When Sr10Mg2Fe3Mo5O30 (P-1, triclinic) is calculated with r²SCAN+U, the net spin moment is 0.00 μ_B/atom.
We ran r²SCAN on Ti3Co4Zn (R-3m) and found that its net spin moment is 0.25 μ_B/atom.
When Co4ZnGa3 (R-3m, rhombohedral) is calculated with r²SCAN, the net spin moment is 0.00 μ_B/atom.
When LaZr2Ga2 (I4/mmm, tetragonal) is calculated with r²SCAN, the net spin moment is 0.37 μ_B/atom.
When RbTlCoO3 (P-1) is calculated with r²SCAN+U, the net spin moment is 0.00 μ_B/atom.
When Rb2LiUS4 (P2/m, monoclinic) is calculated with r²SCAN+rVV10, the net spin moment is 0.00 μ_B/atom.
We ran r²SCAN on MnFe3Si4 (R3) and found that its net spin moment is 0.65 μ_B/atom.
We ran r²SCAN on CrSbSe (P2_1/c, monoclinic) and found that its net spin moment is 0.00 μ_B/atom.
When BaCa2YPt (P4/mmm, tetragonal) is calculated with r²SCAN, the net spin moment is 0.05 μ_B/atom.
We ran r²SCAN+U on CsMn4O8 (C2/m, monoclinic) and found that its net spin moment is 0.38 μ_B/atom.
When Rb2CuVI6 (C2, monoclinic) is calculated with r²SCAN+U+rVV10, the net spin moment is 0.20 μ_B/atom.
We ran r²SCAN on Fe3Rh2Ir6 (P-1, triclinic) and found that its net spin moment is 0.00 μ_B/atom.
When NaPuMoO4(SO4) (I-4, tetragonal) is calculated with r²SCAN+U, the net spin moment is 0.42 μ_B/atom.
We ran r²SCAN+U on Mn2Cr(PO4)3 (C2/c, monoclinic) and found that its net spin moment is 0.17 μ_B/atom.
When NaLi2CeI6 (R3) is calculated with r²SCAN+U, the net spin moment is 0.10 μ_B/atom.
We ran r²SCAN+U on Na4NiPd3O8 (C2/m, monoclinic) and found that its net spin moment is 0.00 μ_B/atom.
When Ca4Ru2O9 (P2_1/c, monoclinic) is calculated with r²SCAN, the net spin moment is 0.00 μ_B/atom.
When Cu2CrTi3(PO4)6 (R3, rhombohedral) is calculated with r²SCAN+U, the net spin moment is 0.06 μ_B/atom.
We ran r²SCAN+rVV10 on C14H28Eu2N4O24 (P-1, triclinic) and found that its net spin moment is 0.00 μ_B/atom.
We ran r²SCAN+U on LiVF4 (P2_1/c, monoclinic) and found that its net spin moment is 0.33 μ_B/atom.
When MnPd12Pt3 (P4/mmm, tetragonal) is calculated with r²SCAN, the net spin moment is 0.56 μ_B/atom.
We ran r²SCAN on MgCrPt6 (P4/mmm) and found that its net spin moment is 0.00 μ_B/atom.
When KHgNiCl6 (C2) is calculated with r²SCAN+U+rVV10, the net spin moment is 0.11 μ_B/atom.
When La2CrN3 (Immm, orthorhombic) is calculated with r²SCAN, the net spin moment is 0.00 μ_B/atom.
When Ti6MoCo (I4/mmm, tetragonal) is calculated with r²SCAN, the net spin moment is 0.00 μ_B/atom.
We ran r²SCAN on V3AlC (Cmcm, orthorhombic) and found that its net spin moment is 0.00 μ_B/atom.
When Ta2Co2Ir (P4/mbm, tetragonal) is calculated with r²SCAN, the net spin moment is 0.00 μ_B/atom.
We ran r²SCAN+rVV10 on RbNaIrCl6 (P312, trigonal) and found that its net spin moment is 0.00 μ_B/atom.
We ran r²SCAN+U on Ag3UCl2F6 (C2/m, monoclinic) and found that its net spin moment is 0.08 μ_B/atom.
When Fe2Co3Ir2 (C2/m) is calculated with r²SCAN, the net spin moment is 1.72 μ_B/atom.
When Cs2USCl5 (I4mm, tetragonal) is calculated with r²SCAN+U, the net spin moment is 0.00 μ_B/atom.
When MnPd4In3 (P4/mmm) is calculated with r²SCAN, the net spin moment is 0.55 μ_B/atom.